Calculated properties

According to LDA, BaGa2B2O7 (space group Cmcm) has a conduction-band effective mass of 0.43 m0.
According to HSE06+D3(BJ), ZrTeClI (space group R3m) has a conduction-band effective mass of 0.77 m0.
According to PBEsol, cubic lead scandium niobate has a conduction-band effective mass of 0.27 m0.
According to HSE06, Ag2CdSiS2Se2 (space group C2) (-0.8% [010] uniaxial strain) has a conduction-band effective mass of 0.18 m0.
At the r2SCAN level, Pb3Si3N8 (space group P-6) shows a conduction-band effective mass of 0.26 m0.
At the rVV10 level, C10H6Al2F4N4 (space group C2/m) shows a conduction-band effective mass of 3.24 m0.
At the BLYP+U level, KBiF6 (potassium hexafluorobismuthate) (space group R-3) shows a conduction-band effective mass of 1.26 m0.
According to LDA, BaIn2SnO6 (space group R-3) has a conduction-band effective mass of 0.32 m0.
At the MS0 level, N (nitrogen) (space group Immm) (P = 3 GPa) shows a conduction-band effective mass of 1.55 m0.
At the HSE06 level, hexagonal lithium peroxide shows a conduction-band effective mass of 0.83 m0.
At the PBEsol level, K2PdHg2Cl8 (space group C2/m) (+3% biaxial strain in the (100) plane, other dimensions held) (remark: doubtful) shows a conduction-band effective mass of 1.48 m0.
At the rVV10 level, CB4Cl6O (space group R3m) (at 0.5 GPa) (remark: doubtful) shows a conduction-band effective mass of 1.99 m0.